First-principles data

transition-state theory on r²SCAN+rVV10 run on amorphous Si2N2O surface model with NH2, OH and NH groups at respective areal densities of 1.7, 3.4 and 3.4 nm⁻², reaction N-H* + PH2(tBu) → N-PH2* + isobutane (PH2(tBu) = (tert-butyl)phosphine), 1.18 nm² cell, gas at 10 Pa (remark: this method missed its lab check on sticking probabilities; its edge-sharing tetrahedra may be unusually reactive; one patch of a glass that a learned potential made; the slab has a lower form; with estimated vibrations) finished: log10 of the net rate per site in s⁻¹, ignoring competing reactions (150 °C) = -32.2, log10 of the net rate per site in s⁻¹, ignoring competing reactions (250 °C) = -26.2, log10 of the net rate per site in s⁻¹, ignoring competing reactions (350 °C) = -22.0, log10 of the net rate per site in s⁻¹, ignoring competing reactions (450 °C) = -19.0
B3LYP-D4/C-PCM run on second intermediate in the aqueous cleavage of the Si-O bond of Si(OSiH3)2(CH3)-OSiH3 (a cluster model of a low-k organosilicate) by HF with H3PO4, 3 further explicit waters, etchant at 1 mol/L, its parts already together, associative path; at this point: adduct finished: Si-O distance (bond to the leaving group) = 2.059 Å, Si-F distance (new bond) = 1.699 Å, angle between the new bond and the bond to the leaving group = 175 degrees
transition-state theory on ωB97M-V//r²SCAN+rVV10 run on hydroxylated w-ZnO(0001) with 5.6 bridging OH nm⁻², reaction MoO2Cl2 → MoO2Cl* + Cl*, 1.08 nm² cell, gas at 10 Pa (remark: r2SCAN+rVV10 missed its lab check on sticking probabilities; a higher saddle may lie on the way; a lower path may exist; other bonds change too; the polar slab has an unscreened field) finished: log10 of the reverse rate constant in s⁻¹ (250 °C) = 10.5
ωB97M-V//ωB97X-D3(BJ) run on gaseous WOCl, name: chlorooxotungsten (remark: a ground state's spin is unsure) finished: W 6s share of the extra electron's orbital in the relaxed anion = 66 %, W 5d share of the extra electron's orbital in the relaxed anion = 26 %, root-mean-square radius of the extra electron's orbital in the relaxed anion = 2.0 Å
r²SCAN+rVV10 run on anatase TiO2 with 2 In for Ti and 2 interstitial H in 8 formula units, lowest arrangement found, stress-free, space group P1 (remark: not checked against measurements) finished: mean bond length of Ti = 1.938 Å, shortest bond of Ti = 1.839 Å, effective coordination number of Ti = 5.6, largest displacement of Ti from its ideal site = 0.32 Å, mean bond length of In = 2.140 Å, shortest bond of In = 2.047 Å
r²SCAN+rVV10 run on zinc blende Al0.83Sc0.17N with La on 4.17% of the cation sites, stress-free, one quasi-random Al38Sc8La2N48 cell finished: volume per cation site = 22.73 Å³
HSE06 run on an O vacancy with added H and F near the interface of amorphous HfO2 on amorphous InGa3Zn2O8, 0.7 Å into the amorphous InGa3Zn2O8 from interface 1 (remark: one site in one model; a nearby site is lower; a lower state of another sort isn't counted; a lower structure may be missing; not checked against measurements) finished: passivation reaction energy (negative if exothermic) exchanging atoms with H2 molecules and F2 molecules (Fermi level at mid-gap of amorphous InGa3Zn2O8) = -4.04 eV, passivation reaction energy (negative if exothermic) from HF (Fermi level at mid-gap of amorphous InGa3Zn2O8) = -1.13 eV
r2SCAN run on amorphous In-Ga-Zn oxide (In:Ga:Zn = 2:1:3), In atom (bonded to 5 O; to 4 O without the defect; 2.67 Å from the defect) at interstitial H (charge +1; as a hydroxyl; nearest metals Zn at 2.5 Å, Zn at 2.5 Å, In at 2.7 Å, Zn at 2.7 Å and In at 3.0 Å) (remark: not checked against measurements; a learned potential made the glass; without the cell's charged background, about 0.2 eV higher per unit of positive charge; with the core hole its sign may differ) finished: initial-state In 1s binding-energy shift (relative to its element's mean in the defect-free film) = 0.38 eV, initial-state In 1s binding-energy shift (relative to the same atom without the defect) = -0.02 eV
RPBE//r²SCAN+rVV10 run on Ru(0001) surface carrying 15.9 adsorbed oxygen atoms per nm², with no termination before adsorption, removal of one surface atom as RuO4(g), 0.76 nm² cell (remark: not checked against measurements; an upper bound) finished: removal energy (at the easiest site found, with any ligands taken from the surface) = 2.82 eV
RPBE on r²SCAN+rVV10 geometries run on single W atom on free-standing graphene with a divacancy co-doped by N and O alternating over its 4 rim sites (remark: the same calculation in r2SCAN+rVV10 missed its lab check; a lower state that displaces an atom of the sheet isn't counted) finished: binding energy (at its deepest site, against the free atom, positive if bound) = 4.81 eV, energy relative to an adatom on the pristine sheet (at its deepest site) = -4.75 eV
harmonic transition-state theory on optB88-vdW//rev-vdW-DF2 run on reaction Rh(CH2CHCHCH2)(Cp)* + H* → Rh(CH2CHCHCH2)* + CpH* on Rh(111) (remark: the same calculation in rev-vdW-DF2 missed its lab check on barriers; the saddle is only one stage's, and another may be higher; a lower path, on which other bonds change too, may exist; DFT didn't follow the whole path) finished: log10 of the forward rate constant in s⁻¹ (200 °C, per site at unit coverages) = -2.7, log10 of the forward rate constant in s⁻¹ (300 °C, per site at unit coverages) = 0.0, log10 of the forward rate constant in s⁻¹ (400 °C, per site at unit coverages) = 1.9, log10 of the backward rate constant in s⁻¹ (300 °C, per site at unit coverages) = 0.8
HSE06 run on wurtzite AlN in P63mc, P on N's site, charge +3, spin 1/2, about C1 symmetry, nucleus: N with 4 Al at 1.83 to 1.91 Å, 3.19 Å from the atom with the most spin, mean of 2 alike (remark: a lower, rearranged state exists) finished: principal ¹⁴N hyperfine value (smallest in size) = 4.34 MHz, principal ¹⁴N hyperfine value (middle in size) = 4.36 MHz, principal ¹⁴N hyperfine value (largest in size) = 16.4 MHz, core-polarization part of the isotropic ¹⁴N hyperfine coupling = -3.89 MHz
r2SCAN run on oxygen impurity at the CSL Σ3 (111)[1-10] symmetric tilt boundary in face-centred cubic aluminum, one solute atom per 0.83 nm² (remark: only its sign was checked against measurements) finished: Rice-Wang change in the work of separation per solute atom (negative if embrittling) (solute at its most stable site on either fracture surface) = -0.88 eV, change in the work of separation per area (solute at its most stable site on either fracture surface) = -0.17 J/m²
r2SCAN run on B2 RuAl in Pm-3m (remark: not checked against measurements) finished: ballistic conductance per area (across the (001) plane) = 1.27 ×10¹⁵ S/m², ballistic conductance per area (across the (110) plane) = 1.36 ×10¹⁵ S/m², ballistic conductance per area (across the (111) plane) = 1.39 ×10¹⁵ S/m², ballistic conductance per area (mean over all planes) = 1.35 ×10¹⁵ S/m²
r²SCAN+rVV10 run on initially bare monoclinic HfO2(-111), after replacing 10.7 O per nm² by 2 F each, reaction O(surface) + F2(g) → 2 F(surface) + 1/2 O2(g), 1.31 nm² cell (remark: not checked against measurements; a rebuilt layer, which a real surface needn't reach) finished: mean reaction energy (from zero up to this coverage) = -4.83 eV
r2SCAN run on gallium mononitride (GaN) in No. 186, wurtzite structure, in compression along [0001], other stresses relaxed finished: volume change (at 12% compressive strain) = -5.9 %, volume change (at 12.8% compressive strain) = -6.1 %, volume change (at 14% compressive strain) = -6.5 %, volume change (at 16% compressive strain) = -6.6 %
r²SCAN+rVV10 run on fluorinated bixbyite Y2O3(111), F areal density 3.1 × 10¹⁴ cm⁻², reaction Y* + 3 F* + Hacac(g) → Y vacancy + YF2(acac)(g) + HF(g) at a top Y atom (originally bonded to 3 O and 3 F), 1.94 nm² cell (remark: this method missed its lab check on which materials etch) finished: overall reaction energy per atom removed = 7.92 eV
ωB97M-V/C-PCM//B3LYP-D4 run on the aqueous cleavage of the Si-C bond of Si(OH)3-CH2Cl (a cluster model of a low-k film, as made or after a plasma) by acid hydrolysis with H3O⁺, 3 further explicit waters, etchant at 1 mol/L, direct path with no adduct (remark: this method missed its lab check; probably too high, as the hydronium must stay beside the bond) finished: Gibbs energy barrier at 25 °C (largest rise from the reactants or any minimum reached first) = 198.5 kJ/mol, log10 of the Eyring rate per bond in s⁻¹ (25 °C, 1 mol/L of etchant) = -22.0
LAK + Boltzmann transport with a constant mean free path run on lanthanum selenide (La3Se4) in No. 220, r2SCAN structure (remark: the same calculation in r2SCAN missed its lab check; without dispersion, so weakly bound layers or chains may lie too far apart) finished: apparent carrier density from the size of the mean Hall coefficient at 295 K = 0.626 ×10²² cm⁻³, Hall mobility at 295 K per nm of mean free path = 3.86 cm²/(V s)
r²SCAN+rVV10//rev-vdW-DF2 run on HCHO adsorbed on Si-terminated tetragonal MoSi2(112) (remark: the same calculation in rev-vdW-DF2 missed its lab check) finished: adsorption energy (negative if bound) = -2.01 eV, formation energy (against CH4(g), H2O(g) and H2(g)) = 0.60 eV
PBE0-D3(BJ) run on gaseous AlCl2(hfac), hfac: hexafluoroacetylacetonato finished: dipole moment = 3.84 D, HOMO energy = -8.93 eV, calculated HOMO-LUMO gap = 4.91 eV, zero-point energy = 189.2 kJ/mol, standard entropy at 298 K = 530 J/(mol K), harmonic wavenumber of the strongest infrared band = 1253 cm-1
transition-state theory on r²SCAN+rVV10 with rev-vdW-DF2's prefactor run on a single Mn adatom on θ-TaN(0001), with a full layer of NH in the places of the next N (remark: this method missed its lab check on barriers; the program warned about an electronic state; the slab's magnetism may be an artefact; an idealized termination) finished: rate per path of hopping in the easiest direction (25 °C) = 62 s⁻¹, rate per path of hopping in the easiest direction (100 °C) = 10000 s⁻¹, rate per path of hopping in the easiest direction (250 °C) = 3.6e+06 s⁻¹, rate per path of hopping in the easiest direction (400 °C) = 9.3e+07 s⁻¹
rev-vdW-DF2//r²SCAN+rVV10 run on Ta(110) with 3.3×10¹⁴ cm⁻² Cl adsorbed on the terrace, etch step *TaCl3 + *Cl → TaCl4(g) (the Ta is an adatom, and takes Cl from the terrace), 1.23 nm² cell (remark: not checked against measurements; a structure isn't fully relaxed; its electronic state is in doubt) finished: activation barrier = 0.88 eV, reverse barrier (from an intermediate) = 0.04 eV
LC-ωPBE run on Ga DB (As_2O back-bonded) near Al2O3/In0.5Ga0.5As(001) with cation termination, 0.5 Å into the In0.5Ga0.5As from interface 1, the upper cation-terminated (001) face of In0.5Ga0.5As against Al2O3, total charge 0, reaction: Ga• + H2O → Ga-OH + H (remark: one path at one site in one model; the dangling bond's spin starts on another atom; the released atom ends up bonded, not free; the reactants have a lower arrangement; not checked against measurements) finished: forward barrier = 0.96 eV